Calculated properties

- BaAl2SnS6 (space group C2/c), at 600 K: r2SCAN+rVV10 lattice thermal conductivity along the a axis 0.99 W/(m·K), phonon thermal conductivity along b 0.94 W/(m·K), κ_L along c 1.3 W/(m·K)
- Mn2BaAsP (space group I4mm, No. 107), absolute temperature 600 K: r2SCAN meta-GGA lattice thermal conductivity 2.0 W/(m·K), lattice thermal conductivity κ_l in the absence of isotopic disorder 2.0 W/(m·K), κ_lat (grain size 100 nm) 1.6 W/(m·K), phonon thermal diffusivity 1.1 mm²/s, volumetric specific heat at constant volume 1.83 MJ/(m³ K), anharmonic phonon linewidth as a percentage of phonon frequency (weighted by heat capacity) 2.6